DFT-r2SCAN predicts that TiB (space group I4_1/amd) has a phonon-limited resistivity at 300 K of 20.3 μΩ cm. Experimentally, TiB (rhombic, Pnma) has a resistivity of 40 μΩ cm. DFT-PBEsol predicts that NaAu (space group Cmcm) has a volume of 19.7 Å³/atom.